Calculated properties

| crystal | symmetry | case | functional | remark | average electron effective mass [mₑ] |
|---|---|---|---|---|---|
| GeSb2S2Te2 | R3m | - | rVV10 | - | 0.20 |
| Ge4Te3Se | R3m | - | DFT (PBE) | doubtful | 0.19 |
| Bi2Sb2S3Te3 | C2/m | sheet, 1 layer | PBE+D3(BJ) | - | 0.13 |
| BiSbSeTe2 | P2/m | 2D sheet, 3 layers | r2SCAN+D3(BJ) | - | 0.10 |